Compound, System, Method, Remark, "Maximum energy along the proposed reaction path, relative to the separately adsorbed reactants [eV]"
the reaction Ni(tmeda)Cl* + AlH(CH3)2Cl* → NiH(tmeda)Cl* + Al(CH3)2Cl* on Al-terminated NiAl(100), tmeda: tetramethylethylenediamine, optB88-vdW//rev-vdW-DF2, "the same calculation in rev-vdW-DF2 missed its lab check; a bond is so stretched that an adsorbate may be little more than its pieces; the barrier may be far too high, as the path may not begin at the reactant's lowest pose; no saddle, as the path falls straight to the products", 0.48
reaction AlH3Cl* + Cu* → AlH2Cl* + CuH* on Al/Cu-terminated η2-CuAl(001) (axes b < c < a), -, optB88-vdW//rev-vdW-DF2, the same calculation in rev-vdW-DF2 missed its lab check; no saddle was found on the path, 0.54